Ru(NH$_3$)$_4$(HSO$_3$)$_2$ in P2$_1$/c by r2SCAN+rVV10 shifted to the HSE06 gap -> onset of direct absorption at 1 per μm 5.55 eV, theoretical onset above band gap 1.05 eV, onset of direct absorption at 10 per μm 6.13 eV, direct absorption at 589 nm 0.00 per μm, efficiency of an ideal solar cell 0.5 μm thick by direct absorption 0.0 %
C$_{22}$H$_{24}$S$_2$ in P-1 by r2SCAN+rVV10 shifted to the HSE06 gap -> onset of direct absorption at 1 per μm 3.36 eV, theoretical onset above band gap 0.00 eV, onset of direct absorption at 10 per μm 3.37 eV, direct absorption at 589 nm 0.00 per μm, efficiency of an ideal solar cell 0.5 μm thick by direct absorption 1.8 %
AgBiCr$_4$O$_{14}$ in I4 by r2SCAN shifted to the HSE06 gap -> onset of direct absorption at 1 per μm 3.23 eV, theoretical onset above band gap 0.05 eV, onset of direct absorption at 10 per μm 3.41 eV, direct absorption at 589 nm 0.00 per μm, efficiency of an ideal solar cell 0.5 μm thick by direct absorption 2.6 %
Cs2PtCl4F2 in I4/mmm, #139 by r2SCAN+rVV10 shifted to the HSE06 gap -> onset of direct absorption at 1 per μm 4.10 eV, theoretical onset above band gap 0.90 eV, onset of direct absorption at 10 per μm 4.29 eV, direct absorption at 589 nm 0.00 per μm, efficiency of an ideal solar cell 0.5 μm thick by direct absorption 0.5 %
Cs2Mo7O22 in C2/c by r2SCAN shifted to the HSE06 gap -> onset of direct absorption at 1 per μm 4.40 eV, theoretical onset above band gap 0.24 eV, onset of direct absorption at 10 per μm 4.84 eV, direct absorption at 589 nm 0.00 per μm, efficiency of an ideal solar cell 0.5 μm thick by direct absorption 0.0 %
C$_{11}$H$_{11}$NO$_3$S in P-1 by r2SCAN+rVV10 shifted to the HSE06 gap -> onset of direct absorption at 1 per μm 4.51 eV, theoretical onset above band gap 0.02 eV, onset of direct absorption at 10 per μm 4.53 eV, direct absorption at 589 nm 0.00 per μm, efficiency of an ideal solar cell 0.5 μm thick by direct absorption 0.0 %
MgC2O4·2H2O in Fddd by r2SCAN+rVV10 shifted to the HSE06 gap -> onset of direct absorption at 1 per μm 5.82 eV, theoretical onset above band gap 0.20 eV, onset of direct absorption at 10 per μm 6.18 eV, direct absorption at 589 nm 0.00 per μm, efficiency of an ideal solar cell 0.5 μm thick by direct absorption 0.0 %
VO(AsO4) in Cc by r2SCAN shifted to the HSE06 gap -> onset of direct absorption at 1 per μm 3.77 eV, theoretical onset above band gap 0.10 eV, onset of direct absorption at 10 per μm 4.04 eV, direct absorption at 589 nm 0.00 per μm, efficiency of an ideal solar cell 0.5 μm thick by direct absorption 0.4 %
RbSrBiBr6 in P-31c by r2SCAN+rVV10 shifted to the HSE06 gap -> onset of direct absorption at 1 per μm 4.69 eV, theoretical onset above band gap 0.01 eV, onset of direct absorption at 10 per μm 4.69 eV, direct absorption at 589 nm 0.00 per μm, efficiency of an ideal solar cell 0.5 μm thick by direct absorption 0.0 %
Rb$_2$Na$_2$TeS in P4mm by r2SCAN+rVV10 shifted to the HSE06 gap -> onset of direct absorption at 1 per μm 2.93 eV, theoretical onset above band gap 0.08 eV, onset of direct absorption at 10 per μm 4.01 eV, direct absorption at 589 nm 0.00 per μm, efficiency of an ideal solar cell 0.5 μm thick by direct absorption 5.0 %
NaAgHfCl$_6$ in P-31c by r2SCAN+rVV10 shifted to the HSE06 gap -> onset of direct absorption at 1 per μm 4.51 eV, theoretical onset above band gap 0.06 eV, onset of direct absorption at 10 per μm 4.55 eV, direct absorption at 589 nm 0.00 per μm, efficiency of an ideal solar cell 0.5 μm thick by direct absorption 0.0 %
Rb2K3NaCl6 in C2/m by r2SCAN+rVV10 shifted to the HSE06 gap -> onset of direct absorption at 1 per μm 6.41 eV, theoretical onset above band gap 0.02 eV, onset of direct absorption at 10 per μm 7.14 eV, direct absorption at 589 nm 0.00 per μm, efficiency of an ideal solar cell 0.5 μm thick by direct absorption 0.0 %